DFT results

double perovskite La2ZnTiO6, (010) face, 11.2 Å slab; MACE-MPA-0 (machine-learned potential); specific surface energy: 0.88 J m⁻²
Rh4PtGa5 (P4/mmm), (110) face, 4.1 Å slab; PET-OMat-S (machine-learned potential); specific surface energy: 1.26 J m⁻²
Mn2Pd6Ag (C2/m), (100) face, 8.2 Å slab; WC (remark: not the ground state; doubtful: it includes the strain energy of another functional's geometry); specific surface energy: 1.96 J m⁻²
AlSiCN (P3m1), (11-20) face, 9.3 Å slab; PBEsol; specific surface energy: 2.58 J m⁻²
Ag8As (I4/mmm), (100) face, 17.3 Å slab; PBEsol; specific surface energy: 1.14 J m⁻²
HfPd5Cu2 (I4/mmm), (100) face, 10.0 Å slab; N12 (remark: doubtful: it includes the strain energy of another functional's geometry); specific surface energy: 1.80 J m⁻²
NaTl2CrCl6 (P-3m1), (10-10) face, 6.0 Å slab; PBEsol; specific surface energy: 0.08 J m⁻²
Rh2WO6 (P42/mnm), (001) face, 4.5 Å slab; rMS-RPBEl (remark: doubtful: it includes the strain energy of another functional's geometry); specific surface energy: 1.71 J m⁻²
Zr2Ni4InGa (P-3m1), (10-10) face, 7.2 Å slab; PBEsol; specific surface energy: 2.31 J m⁻²
ZrGeO4 (P21/c), (010) face, 7.0 Å slab; LDA (remark: doubtful: it includes the strain energy of another functional's geometry); specific surface energy: 1.54 J m⁻²
Cs2RbMnO4 (Imm2), (100) face, 12.5 Å slab; PBEsol; specific surface energy: 0.31 J m⁻²
Mn2Pt6Ni (Fmmm), (001) face, 5.8 Å slab; r²SCAN (remark: not the ground state); specific surface energy: 2.09 J m⁻²